DFT results

1. cubic double perovskite strontium aluminum niobate (311): r2SCAN+rVV10 (remark: may be polar) surface energy 2.6 J/m²
2. Li2Ca2Cu15 (01-12) (R-3m): r²SCAN surface energy 1.3 J/m²
3. TiW3P4 (210) (Pm): r²SCAN surface energy 1.8 J/m²
4. ErZnAl (P63/mmc), (10-12) surface: r²SCAN surface energy 1.2 J/m²
5. As2SeS2 (11-23) (R-3m): r2SCAN+rVV10 (remark: perhaps lowered by a distortion) surface energy 0.2 J/m²
6. CsCl-type MnHg (221) (Pm-3m): r²SCAN surface energy 0.9 J/m²
7. BaSnSb2 (112) (Pnma): r2SCAN+rVV10 surface energy 0.5 J/m²
8. MgHg4S5 (I-4), (132) surface: r2SCAN+rVV10 surface energy 0.5 J/m²